With HISS+SOC, we obtain for CdGaBiTe2Se2 (C2) a theoretical band gap of 0.00 eV. With PET-OMAD-S (machine-learned potential), we obtain for BaSr₃Pd (Pm3̄m, no. 221) a vL (polycrystal) of 3.057 km/s, a polycrystalline transverse sound velocity of 1.773 km/s and a ΘD (elastic) of 166.2 K. Calculations on TaNb₂VN₄ (Pmm2, no. 25) with PET-OMAD-S (machine-learned potential) yield a wavenumber of the lowest-lying optical phonon at the Brillouin zone centre (negative if imaginary) of 184.1 cm^-1. Calculations on Sr₃PbSe₄ (P4/mmm, no. 123) with SevenNet-0 (machine-learned potential) yield a single-crystal elastic constant C44 of 14.18 GPa, a ν (Hill average) of 0.285, a vL (polycrystal) of 3.611 km/s, a polycrystalline transverse sound velocity of 1.979 km/s and a ΘD (elastic) of 209.0 K.